According to LDA, TaNbAsP [Cm] (-2.25% (010) biaxial strain, out-of-plane dimension fixed) has a density of states within about 0.2 eV of the Fermi energy of 0.152 states/eV per atom.
According to revPBE, ZrWSiN [R3m] (at 10 GPa) has a density of states within about 0.2 eV of the Fermi energy of 0.576 states/eV per atom and an average Fermi velocity of 3.794 10⁵ m/s.
According to r²SCAN, Cu2TlSe2 [I4/mmm] (on the lattice of Ag2TlSe2) has a density of states within about 0.2 eV of the Fermi energy of 0.673 states/eV per atom.
At the PBE level, RuO₂ [P4₂/mnm] shows a density of states within about 0.2 eV of the Fermi energy of 0.577 states/eV per atom and a relative energy E_rel (reference: Pa3̄ structure) of -60.43 meV atom⁻¹.
In experiments on unstrained MnO (rock-salt, Fm-3m), the ordered moment is 4.7 μB (for Mn). According to PBE, MnO [P4₂/mmc] (with the lattice vectors of CuO) has a density of states within about 0.2 eV of the Fermi energy of 0.546 states/eV per atom, an average Fermi velocity of 2.841 10⁵ m/s, a spin polarization P close to the Fermi level of 2.92 % and a highest spin moment of any atom of 3.192 μ_B.
At the LAK level, MgIn₂SbP [P6₃mc] shows a density of states within about 0.2 eV of the Fermi energy of 0.175 states/eV per atom.
At the revPBE level, rock-salt HfN (ε_biax = +2.25% in the (001) plane) shows a density of states within about 0.2 eV of the Fermi energy of 0.324 states/eV per atom and an average Fermi velocity of 10.19 10⁵ m/s.
According to WC, SrAg₂ZrSn₂ [R3m] (+1.6% (0001) biaxial strain, out-of-plane dimension fixed) has a density of states within about 0.2 eV of the Fermi energy of 0.204 states/eV per atom.
According to PBEsol, In₂NAs [P4̄m2] has a density of states within about 0.2 eV of the Fermi energy of 0.159 states/eV per atom, an average Fermi velocity of 2.939 10⁵ m/s, a Hill shear modulus of 26.16 GPa, a Young's modulus (Voigt–Reuss–Hill average) of 71.00 GPa, an elastic stiffness coefficient c11 of 117.2 GPa and an elastic stiffness coefficient c12 of 64.42 GPa.
According to r²SCAN, Fe₂Co₂Ni [R3m] has a density of states within about 0.2 eV of the Fermi energy of 0.774 states/eV per atom, a spin polarization P close to the Fermi level of -66.29 % and a highest spin moment of any atom of 2.824 μ_B.
At the r2SCAN+SOC level, Ni₂AsSb [P6̄m2] (8 GPa) shows a density of states within about 0.2 eV of the Fermi energy of 0.393 states/eV per atom and an average Fermi velocity of 6.644 10⁵ m/s.
According to PBEsol, SnTiC₂ [R3̄m] (-3.6% (0001) biaxial strain, out-of-plane dimension fixed) has a density of states within about 0.2 eV of the Fermi energy of 0.212 states/eV per atom, an average Fermi velocity of 5.465 10⁵ m/s, a strain energy per atom of 57.04 meV atom⁻¹ and an average in-plane normal stress (+ tensile, − compressive) of -22.79 GPa.
According to r²SCAN, A15 Ti₃Ir has a density of states within about 0.2 eV of the Fermi energy of 1.252 states/eV per atom.
At the r²SCAN level, TaNb₂CN₂ [P6̄m2] shows a density of states within about 0.2 eV of the Fermi energy of 0.382 states/eV per atom.
According to PBEsol, In3AsSb2 [I4/mmm] (-1.5% biaxial strain in the (001) plane) (remark: doubtful: the k-mesh, or the interpolation on it, may be too coarse) has a density of states within about 0.2 eV of the Fermi energy of 0.574 states/eV per atom.
According to PBE, PdCo₂Si₆ [P3̄m1] has a density of states within about 0.2 eV of the Fermi energy of 0.261 states/eV per atom.
According to r²SCAN, MoFe₂B₄ [Immm] (-0.5% axial strain in the [010] direction) has a density of states within about 0.2 eV of the Fermi energy of 0.401 states/eV per atom, a spin polarization P close to the Fermi level of -44.33 % and a highest spin moment of any atom of 1.188 μ_B.
At the r²SCAN level, MoTaSe4 [P-6m2] shows a density of states within about 0.2 eV of the Fermi energy of 0.413 states/eV per atom.
According to r²SCAN, Tl [P6₃/mmc] (ε_biax = -1% in the (0001) plane) has a density of states within about 0.2 eV of the Fermi energy of 0.410 states/eV per atom, an average Fermi velocity of 11.57 10⁵ m/s and an average in-plane normal stress (+ tensile, − compressive) of -0.531 GPa.
According to PBEsol, FeB-type HfSi [Pnma] (sheared by +3% between the [010] and [100] axes) has a density of states within about 0.2 eV of the Fermi energy of 0.219 states/eV per atom.
At the TPSS level, Ru3Ni [Immm] shows a density of states within about 0.2 eV of the Fermi energy of 1.095 states/eV per atom and an average Fermi velocity of 3.509 10⁵ m/s.
According to PBE, PtSi [P6₃mc] has a density of states within about 0.2 eV of the Fermi energy of 0.328 states/eV per atom and an average Fermi velocity of 9.257 10⁵ m/s.
According to PBE, Ta₅Al₂C₃ [R3̄m] (ε_biax = +2% in the (0001) plane) has a density of states within about 0.2 eV of the Fermi energy of 0.272 states/eV per atom, a strain energy per atom of 13.87 meV atom⁻¹ and an average in-plane normal stress (+ tensile, − compressive) of 7.383 GPa.
At the PBEsol level, CaAu5 [P6/mmm] (remark: doubtful) shows a density of states within about 0.2 eV of the Fermi energy of 0.312 states/eV per atom.